{"formula": "reaction SiH₃CH₃* → SiH₂CH₃* + H* on Si-terminated NbSi₂(10-12) precovered with 7.8 CH₃ per nm²", "case": "1.53 nm² of surface per periodic cell", "xc": "r²SCAN+rVV10//rev-vdW-DF2", "remark": "not checked against measurements; the surface itself rearranges; the layer rearranges into a higher form than its reference, and a lower one may exist; an adsorbed state may be short-lived; may include a further rebuilding of the surface", "surface reaction energy ΔE, each adsorbate in its own cell [eV]": -0.22}
{"formula": "Al(C₂H₅)(ads) → Al(ads) + C₂H₅(ads) on NiAl(100), Al termination", "xc": "optB88-vdW//rev-vdW-DF2", "remark": "this method puts whole depositions too far uphill", "surface reaction energy ΔE, each adsorbate in its own cell [eV]": -0.28}
{"formula": "reaction Al(Me-amd)Cl* → Al(Me-amd)* + Cl* on Al/Cu-terminated η2-CuAl(001) (axes b < c < a)", "case": "Me-amd: N,N'-dimethylacetamidinate", "xc": "r²SCAN+rVV10//rev-vdW-DF2", "remark": "this method puts whole depositions too far uphill", "surface reaction energy ΔE, each adsorbate in its own cell [eV]": 0.95}
{"formula": "N₂H₄* → NH₂NH* + H* on Mo(110) precovered with 5.3 Cl/nm²", "case": "1.12 nm² of surface per periodic cell", "xc": "RPBE//rev-vdW-DF2", "remark": "not checked against measurements; the layer rearranges into a higher form than its reference, and a lower one may exist", "surface reaction energy ΔE, each adsorbate in its own cell [eV]": -0.83}
{"formula": "CHCCHO(a) → CHCCO(a) + H(a) on the Rh(100) facet", "xc": "optB88-vdW//rev-vdW-DF2", "remark": "not checked against measurements", "surface reaction energy ΔE, each adsorbate in its own cell [eV]": 0.00}
{"formula": "AlH₂Cl(ads) → AlH₂(ads) + Cl(ads) on Al-terminated D023-ZrAl₃(110)", "xc": "RPBE//rev-vdW-DF2", "remark": "this method puts whole depositions too far uphill", "surface reaction energy ΔE, each adsorbate in its own cell [eV]": 0.20}
{"formula": "Zn₂SiO₄ with an amorphous structure", "case": "reaction Si-O + H2 → Si-H + H-O of one molecule with one Si-O bond, at one 1.62 Å bond between the attacked Si (bonded to 4 O) and the leaving O (bonded to 1 Si and 2 Zn, at 120° and 141° to the bond), selected for its low transition state", "xc": "rev-vdW-DF2 on r²SCAN+rVV10 geometries", "remark": "the same calculation in r2SCAN+rVV10 missed its lab check on reaction energies; a learned potential made the glass; other bonds change too; the search is unsure in glasses with a metal; reducing the cations instead may be far more favourable; the attacked bond doesn't fully break", "reaction energy relative to the gas-phase molecule and the pristine glass (negative = exothermic) [eV]": 0.93}
{"formula": "decomposition of adsorbed CHCHCCHCH to adsorbed CHCHCCHC and adsorbed H on silicon-terminated HfSi(210) (indexed with b < c < a)", "xc": "optB88-vdW//rev-vdW-DF2", "remark": "not checked against measurements", "surface reaction energy ΔE, each adsorbate in its own cell [eV]": 0.18}
{"formula": "GeSe with an amorphous structure", "case": "reaction Ge-Se + HCl → Ge-Cl + H-Se of one molecule with one Ge-Se bond, single representative bond, d(Ge–Se) = 2.43 Å, ∠Ge–Se–Ge = 104°, attacked Ge bonded to 2 Se + 1 Ge, leaving Se to 2 Ge", "xc": "PBE0-D3(BJ) on r²SCAN+rVV10 geometries", "remark": "the same calculation in r2SCAN+rVV10 missed its lab check on reaction energies; a learned potential made the glass; the attacked bond doesn't fully break", "reaction energy relative to the gas-phase molecule and the pristine glass (negative = exothermic) [eV]": 0.56}
{"formula": "m-ZrO₂(001) with a bridging OH density of 7.5 nm⁻²", "case": "etch step *Zr + *OH + HCl(g) + H2O(g) → *Zr-Cl + H2O(g) + H2O(g) (HCl turning OH into H2O, with H2O as the proton's relay), computational cell spanning 1.07 nm² in the surface plane", "xc": "r²SCAN+rVV10", "remark": "not checked against measurements", "overall reaction energy (isolated reactants to isolated products) [eV]": 0.22, "rxn energy (sep. reactants → sep. products, best site found) [eV]": 0.01, "energy of the adsorbed products relative to the separated reactants [eV]": -1.78}
{"formula": "the reaction SiHCl3* → SiHCl2* + Cl* on Si-terminated TaSi2(10-12) precovered with 11.8 Si per nm²", "case": "1.53 nm² cell", "xc": "RPBE//rev-vdW-DF2", "remark": "not checked against measurements", "surface reaction energy ΔE, each adsorbate in its own cell [eV]": -1.22}
{"formula": "MoBr₄(ads) → MoBr₃(ads) + Br(ads) on hexagonal MoSi₂(10-11) (Si termination)", "xc": "r²SCAN+rVV10//rev-vdW-DF2", "remark": "this method puts whole depositions too far uphill; the surface itself rearranges", "surface reaction energy ΔE, each adsorbate in its own cell [eV]": -0.59}
{"formula": "CHCHCHCHCHCH(a) → CHCHCHCHCCH(a) + H(a) on the W(110) facet", "xc": "r²SCAN+rVV10//rev-vdW-DF2", "remark": "not checked against measurements", "surface reaction energy ΔE, each adsorbate in its own cell [eV]": -1.09}
{"formula": "SiCl₂SiCl₃* fragmentation step giving SiCl₃* + SiCl₂* on a Ti₅Si₃(0001) slab with an Si/Ti mixed termination", "xc": "RPBE//rev-vdW-DF2", "remark": "not checked against measurements; the program warned about an electronic state", "surface reaction energy ΔE, each adsorbate in its own cell [eV]": -1.55}
{"formula": "reaction NH₃(a) + I(a) → NH₂(a) + HI(a) on Sc/Si-terminated (010) ScSi (axis setting c < a < b)", "xc": "RPBE//rev-vdW-DF2", "remark": "not checked against measurements", "surface reaction energy ΔE, each adsorbate in its own cell [eV]": 1.80}
{"formula": "reaction AlH(hfac)* → Al(hfac)* + H* on Al/Cu-terminated θ-CuAl2(101)", "case": "hfac: hexafluoroacetylacetonate", "xc": "rev-vdW-DF2", "remark": "this method puts whole depositions too far uphill", "surface reaction energy ΔE, each adsorbate in its own cell [eV]": 0.17}